* hexagonal SiGe (space group P-6m2, No. 187), +0.8% (10-10) biaxial strain: DFT (LDA) average volume per atom 20.9 Å3/atom
* cubic CoNiSi (space group F-43m, No. 216): DFT (LDA) average volume per atom 12.0 Å3/atom